Cr5W4 (I4/mmm, #139) was studied in r²SCAN, where its formation energy equals 0.16 eV per atom.
GaLi3H6 (P21/c, #14) was studied in r²SCAN, where its mean electron effective mass equals 0.57 electron masses.
ZnCuIrTi (F-43m, #216) was studied in r²SCAN, where its reflectance (450 nm) equals 52 %, its reflectance (550 nm) equals 50 %, its reflectance (633 nm) equals 52 % and its reflectance (650 nm) equals 50 %.
GaPt6Ba2Sb (C2/m, #12) was studied in r²SCAN, where its states at Fermi level with spin-orbit coupling equals 0.32 per eV per atom.